* amorphous InGa₃Zn₂O₈ capped with amorphous Al₂O₃, O atom (bonded to 1 Ga at 1.90 Å, 2 Zn at 1.97 Å and 1 In at 2.20 Å; 5.8 Å into the amorphous InGa3Zn2O8 from the interface) in a stack: DFT-HSE06 (remark: one small model of the interface) q_O (IAO, ground state) -1.04 e
* CO₂* → CO* + O* on Ru(0001) precovered with 11.8 O/nm², surface cell area 1.02 nm²: optB88-vdW//rev-vdW-DF2 (remark: the same calculation in rev-vdW-DF2 missed its lab check on clean surfaces' barriers) activation barrier relative to the adsorbed reactant 1.44 eV, transition-state energy relative to the separately adsorbed products 1.47 eV, saddle-point energy with respect to the gaseous reactant 1.15 eV
* neutral He atom interacting with a neutral Ru atom in vacuum, lowest-lying state found, classical elastic scattering, repulsive part of the interaction, vs. relative kinetic energy: scalar-relativistic MP2 (remark: not checked against measurements) momentum-transfer cross section at 100 eV 1.52 Å², momentum-transfer cross section at 300 eV 0.794 Å², momentum-transfer cross section at 1000 eV 0.331 Å²
* amorphous InGaZnO4 of low density (5.53 g/cm³), O atom (neighbours Ga at 1.82 Å (which has 4 O), Ga at 1.83 Å (4 O), In at 2.10 Å (5 O)), defect-free, quenched sample 8: r2SCAN ΔSCF (remark: not checked against measurements; a learned potential made the glass) O 1s chemical shift in binding energy, referenced to the average of all O sites in the defect-free film 0.32 eV
* Sn on Se's site in free-standing monolayer SnSe (puckered): r2SCAN+rVV10 (remark: an unsure charge correction; such values missed their lab check) (2+/0) CTL above the VBM 0.13 eV, (2+/0) CTL below the CBM 1.26 eV, (+2/0) charge transition level relative to the vacuum level -4.53 eV
* freestanding (010)-oriented Hf₀.₅Zr₀.₅O₂ thin film 2 cation layers thick, cut from the ferroelectric orthorhombic Pca2_1 phase, polar axis: c, ordering: alternate Hf/Zr planes, surface substitution: O → 2 F, count on each face: 2 per 27 Å² cell: one-shot HSE06 on r2SCAN+rVV10 orbitals and geometries (remark: this method missed its lab check; it may have no barrier to the lower form; only metastable; the k-mesh can miss a band edge) IE from the bulk valence band edge (two-face mean) 10.70 eV
* the Σ3 (112)[1-10] symmetric tilt grain boundary in fcc Ir: DFT-PBEsol (remark: the same calculation in r2SCAN missed its lab check) specific grain boundary energy 1.089 J m-2
* N on O's site in amorphous In-Ga-Zn oxide (In:Ga:Zn = 2:1:1), at an O site originally bonded to Zn at 1.94 Å, In at 2.12 Å, In at 2.14 Å, In at 2.19 Å, Fermi level at the conduction band minimum, against ½N2 and ½O2: HSE06 (relaxed in HSE06) (remark: a learned potential made the glass; not checked against measurements, and a related check on crystals missed; one site in one model) E_f (q = 0) 5.09 eV, E_f (q = -1) 3.87 eV
* gas-phase formation of Ti(SiHCl₂)I₃ and HI from TiI₄ and SiH₂Cl₂ by silylation: ωB97M-V//ωB97X-D3(BJ) (remark: not checked against measurements) enthalpy change from reactants to products at 298 K 134.3 kJ/mol, Gibbs free energy of reaction at 100 °C and 1 bar 134.9 kJ/mol, Gibbs free energy of reaction at 200 °C and 1 bar 135.6 kJ/mol, Gibbs free energy of reaction at 300 °C and 1 bar 136.2 kJ/mol, Gibbs free energy of reaction at 400 °C and 1 bar 136.9 kJ/mol
* hydroxylated α-cristobalite SiO₂(101) (single silanols, 4.9 OH/nm²), reaction O-H* + AlMe2(OiPr) → O-AlMe2* + iPrOH (first ligand exchange), 1.63 nm² supercell: r2SCAN+rVV10 E_HOMO − E_vac of the slab before the reaction step -8.31 eV, energy of the slab's lowest unoccupied state relative to the vacuum level before reaction -1.59 eV, change in outward electric dipole moment per cell on forming the activated complex from the unreacted surface 0.44 e Å
* cubic lanthana, Ge incorporated on the La sublattice (Ge_La), substitutional site 8a, coordination number 6 with O ligands, mean bond length at the site 2.45 Å: DFT-r2SCAN net atomic charge of Ge from Bader analysis, defect charge state +1 2.36 e, net atomic charge of Ge from Bader analysis, defect charge state -1 1.24 e
* amorphous HfO2 with 6.7 OH per nm², reaction O-[C3H7Cl2Si]* + HfCp(NMe2)3 → O-Hf(C5H5)(NMe2)2* + [C3H7Cl2Si]NMe2* (HfCp(NMe2)3 = (cyclopentadienyl)tris(dimethylamido)hafnium) at a full inhibitor layer of trichloro(propyl)silane (bound by Si(nPr)Cl3 + H* → SiC3H7Cl2* + HCl; 2.5 per nm²), less one molecule per cell,, 1.19 nm² cell, gas at 10 Pa: transition-state theory on r2SCAN+rVV10 (remark: not checked against measurements; one patch of a glass that a learned potential made; other bonds change too; with estimated vibrations) common logarithm of the net per-site reaction rate in s⁻¹ at 150 °C, competition from other reactions ignored -19.5, common logarithm of the net per-site reaction rate in s⁻¹ at 250 °C, competition from other reactions ignored -17.1, common logarithm of the net per-site reaction rate in s⁻¹ at 350 °C, competition from other reactions ignored -15.5